DFT results

Crystal, Case, Method, Result
gaseous BiPh2, name: diphenylbismuth, ωB97M-V//ωB97X-D3(BJ), energy of the relaxed cation relative to the cation at the neutral geometry -0.11 eV; energy change on structural relaxation of the anion after vertical electron attachment -0.04 eV
gaseous Mo(C2H4)(CO)5, name: pentacarbonyl(ethylene)molybdenum, ωB97M-V//ωB97X-D3(BJ), energy of the relaxed cation relative to the cation at the neutral geometry -0.31 eV
gaseous In(acac)3, name: tris(acetylacetonato)indium, ωB97M-V//ωB97X-D3(BJ), energy of the relaxed cation relative to the cation at the neutral geometry -0.63 eV
gaseous BF(OH)2, name: fluorodihydroxyborane, ωB97M-V//ωB97X-D3(BJ), energy of the relaxed cation relative to the cation at the neutral geometry -0.41 eV